Q: What does BEEF-vdW on rev-vdW-DF2 geometries give for an ordered monolayer of the carboxylic acid C13H23F3O2 (R-COOH → RCOO* + ½ H2, R = 12,12,12-trifluorododecyl) on clean (100) facet of TiN (Γ = 3.74 molecules nm⁻², 1/cell) (remark: not checked against measurements)?
A: The SAM formation energy per molecule vs the unfunctionalized surface and gas-phase precursor (negative if exothermic) is -2.83 eV and the φ (uncoated substrate) is 3.15 eV.

Q: What does HSE06 give for Pb at the In position in ordered In0.5Al0.5P (P-4m2, tetragonal) (remark: this method missed its lab check)?
A: The most positive thermodynamically stable charge state is 1 e and the lowest stable charge state is -1 e.

Q: What does rev-vdW-DF2//r²SCAN+rVV10 give for the reaction Cd* + 2 F* + H2(g) → Cd vacancy + CdHF(g) + HF(g) at a top Cd atom (originally bonded to 7 F) on CdF2 (111) (1.50 nm² surface cell) (remark: r2SCAN+rVV10 missed its lab check on which materials etch)?
A: The overall reaction energy, normalised to the number of atoms removed is 3.72 eV.

Q: What does B3LYP-D4/C-PCM give for the intermediate in the aqueous cleavage of the W-O bond of WO2(OH)-OWO2OH (a cluster model of WO3) by NH2OH (by its O) (3 further explicit waters, etchant at 1 mol/L, a path on which the metal first binds the new group; at this point: with the bond whole and a new group other than water on the metal)?
A: The d(W–O) for the bond to the leaving group is 1.922 Å.

Q: What does PBEsol on rescaled r²SCAN geometries give for a free-standing 5.1 nm thick (0001) film of Ti (P63/mmc) (22 atomic layers) (remark: functionals differ widely on its moments)?
A: The g(EF), electronic density of states per atom at the Fermi level is 1.06 states/(eV atom).

Task: estimate the r2SCAN result for a Ga–Sc defect pair (Ga(Al)–Sc(Al)) in aluminum nitride (AlN) (charge 0, atom: Ga with 4 N at 1.93 to 1.95 Å, part of the defect).
Answer: Ga Bader charge q (ground state) 1.59 e

Q: What does optB88-vdW on rev-vdW-DF2 geometries give for an ordered monolayer of the phosphonic acid C12H27O3P (R-PO(OH)2 → RPO3* + H2, R = dodecyl) on bare Rh(111) (3.22 molecules per nm², 1 per cell) (remark: this kind of calculation missed its lab check; such changes were mostly too negative; noisy by about 0.05 eV)?
A: The ΔΦ is -0.78 eV.

Task: estimate the PBEsol result for Sb substituting for Si at the coincidence interface of tetragonal MoSi2(110) with Ti(0001) (one solute per 0.71 nm² of interface, lattice-matched at 4:9 surface cells with a 0.1° twist, mismatch strain of 2.8% and 2.5% taken up by Ti) (remark: not checked against measurements; an idealized interface, with no sites tried inside the Ti; a lower structure may exist; a lower, rearranged form isn't counted).
Answer: E_seg,min (from a substitutional site in bulk MoSi2, negative if bound) -0.95 eV